First-principles data

EuZnAlP2 (P21/m), +2.25% uniaxial strain along [010], other dimensions held
functional: GGA-PBE
⟨d$_{NN}$⟩: 2.535 Å
minimum distance from Zn to its nearest neighbors: 2.479 Å
largest Zn–ligand distance in the first coordination shell: 2.570 Å

ZrY$_{2}$O$_{5}$ (C2/c), +2.25% biaxial strain in (001), no Poisson relaxation
functional: GGA-PBEsol
⟨d$_{NN}$⟩: 2.144 Å
minimum distance from Zr to its nearest neighbors: 2.112 Å
largest Zr–ligand distance in the first coordination shell: 2.173 Å

beta-tungsten diphosphide, [010]–[001] shear strain: +1.2%
functional: GGA-PBEsol
⟨d$_{NN}$⟩: 2.268 Å
minimum distance from W to its nearest neighbors: 2.470 Å
largest W–ligand distance in the first coordination shell: 2.493 Å

Zr$_{2}$SSe$_{2}$Te, 2D sheet, +1% in-plane biaxial strain
functional: GGA-PBEsol
⟨d$_{NN}$⟩: 2.646 Å
vertical height h between the lowest and highest atoms: 3.459 Å
minimum distance from Se to its nearest neighbors: 2.653 Å
largest Se–ligand distance in the first coordination shell: 2.702 Å